B diffusion along the Mo(110)/β-Si3N4(0001) coincidence interface, 15:2 coincidence cell, rotation angle 19.5°, Si3N4 strained by 3.6% and 1.5%; PBEsol (remark: the same calculation in r2SCAN missed its lab check; an idealized interface); energy difference between substitutional B and the most stable state of B there: 0.60 eV
boron diffusion along the Σ=5 (001) twist boundary of face-centred cubic Ir; PBEsol (remark: the same calculation in r2SCAN missed its lab check); energy difference between substitutional B and the most stable state of B there: 1.01 eV; relative energy of interstitial B, referenced to the most stable B state there: 0.00 eV